Computed values

1. H<sub>3</sub>PO<sub>4</sub>-induced splitting of Ga(OH)<sub>2</sub>(H<sub>2</sub>O)-AsH<sub>2</sub> (GaAs model cluster) at its Ga–As bond under aqueous conditions, pathway with the entering group first bound to the metal, at 1 M etchant with 3 more explicit waters: r2SCAN-D4/SMD//B3LYP-D4 (remark: this method missed its lab check; in ωB97M-V/SMD it lies below a neighboring minimum, so is no barrier from that side; includes the metal's uptake of water; the metal may hold too few waters) Gibbs energy of the third transition state relative to the separated reactants (Ga-As breaks, 25 °C) -11.1 kJ/mol
2. cyclo[CH(SiCl<sub>3</sub>)CHCHCHCH]* → cyclo[CH(SiCl<sub>2</sub>)CHCHCHCH]* + Cl* on the Sc/Si-terminated ScSi(010) surface (axes c < a < b): harmonic transition-state theory on rev-vdW-DF2 (remark: this method missed its lab check on barriers) log10 of the forward rate constant in s⁻¹ (200 °C) 9.5, log10 of the forward rate constant in s⁻¹ (300 °C) 9.9, log10 of the forward rate constant in s⁻¹ (400 °C) 10.3, log10 of the reaction probability per collision from the gas (300 °C) 0.0
3. fcc Cu(100) under a thin melt-quenched SiO2 layer, layer of 38 atoms per nm², mean of 2 samples, 102 Å² surface cell: r2SCAN + Boltzmann transport (remark: this method missed its lab check; a learned potential made the layer) diffuseness 1 - p of electron scattering (share of drift momentum lost, 0 if specular) 0.503, added resistivity times thickness per surface of a thick film 5.74 μΩ cm nm
4. gas-phase reaction Si(CH3)3(NHSi(CH3)3) + Si(NH2)(OSiH3)3 → Si(CH3)3(NHSi(OSiH3)3) + Si(CH3)3(NH2), second reactant: a molecular model of an amino group on oxide; surface modeled: silicon oxynitride: PBE0-D3(BJ)//ωB97X-D3(BJ) (remark: not checked against measurements) reaction enthalpy at 298 K -7.1 kJ/mol